First-principles data

[LAK on r2SCAN geometries] amorphous Ga-Zn-O with Ga:Zn = 2:1, O atom (bonded to 2 Ga and 1 Zn; 2.74 Å from the defect) at an O vacancy (charge 0; the missing O was bonded to 2 Ga and 1 Zn; nearest metals Ga at 1.4 Å, Ga at 1.7 Å, Zn at 2.3 Å, Ga at 3.1 Å and Ga at 3.1 Å) (remark: such values missed their lab check; a learned potential made the glass): electric quadrupole coupling constant C_Q of the O-17 nucleus = 5.57 MHz